Computed values

LiIrSe₂ (space group R3̄m, #166), biaxial ε∥ = +1.5%, (112̄0) plane; HSE06 hybrid DFT; calculated smallest direct gap: 1.859 eV
Ba₂LaTaO₆ (space group C2/m, #12); evGW0@r²SCAN; calculated smallest direct gap: 5.515 eV
SbS₂ (space group C2, #5), constrained to the AsS₂ lattice; r²SCAN+D3(BJ); calculated smallest direct gap: 1.626 eV
In2Ga2AsP2Sb (space group P2), at 0.5 GPa; HSEsol; calculated smallest direct gap: 0.542 eV
SrNiF₆ (space group R3̄, #148), constrained to the CaNiF₆ lattice; evGW0@r²SCAN; calculated smallest direct gap: 6.251 eV
MgCdZn₃S₅ (space group R3m, #160), [11̄00] axis strained uniaxially by -1%; HSE06 hybrid DFT; calculated smallest direct gap: 2.859 eV
Be₂SnSiAs₄ (space group I4̄, #82), biaxial ε∥ = -0.8%, (110) plane; r²SCAN+rVV10; calculated smallest direct gap: 1.220 eV
Mg₂HgZn₂Se₅ (space group I4̄m2, #119); HISS+SOC; calculated smallest direct gap: 2.148 eV
Sr₂HgO₂Cl₂ (space group C2/m, #12), biaxial ε∥ = -1%, (001) plane; HSE06 hybrid DFT; calculated smallest direct gap: 5.440 eV
Ca₃Sb₂S₄Te₂ (space group R3̄m, #166); optB88-vdW; calculated smallest direct gap: 1.079 eV
ordered BaSe₀.₈Te₀.₂ (space group Immm, #71); evGW@r²SCAN; calculated smallest direct gap: 3.380 eV
In₂GaAlP₄ (space group Pm, #6); HISS+SOC; calculated smallest direct gap: 2.116 eV
Si (space group P21/m), at 2 GPa; DFT (PBEsol) (remark: doubtful: the gap is so narrow that the bands may be crossed or inverted); calculated smallest direct gap: 0.127 eV; vs experiment: Si (phase not stated) at ambient pressure: smallest direct gap 3.4 eV (4.2 K, at Γ point)
ordered CdS₀.₂Se₀.₈ (space group R3m, #160); HSE06 hybrid DFT; calculated smallest direct gap: 1.521 eV; hole mass (harmonic mean over directions): 0.301 m_e
CaMg2NAs (space group P4/mmm); HSE06 hybrid DFT; calculated smallest direct gap: 0.618 eV
HfZr₂S₃Se₃ (space group P3m1, #156); RS-DDH; calculated smallest direct gap: 1.895 eV